Calculated properties

Calculations on alpha-Ni2P2O7 in P21/c with r2SCAN+U (remark: the magnetic order is undecided) yield a net magnetic moment of 0.09 μB per atom. Calculations on Cs4Cu4MgCoAlF24 in P2/m with r2SCAN+U (remark: the magnetic order is undecided) yield a net magnetic moment of 0.11 μB per atom. With r2SCAN+U, we obtain for Tc8Mn3Cu3Ca2O24 in P-4m2 (remark: the magnetic order is undecided) a net magnetic moment of 0.35 μB per atom. Calculations on MnW4Si2 in C2/m with r2SCAN meta-GGA yield a net magnetic moment of 0.00 μB per atom.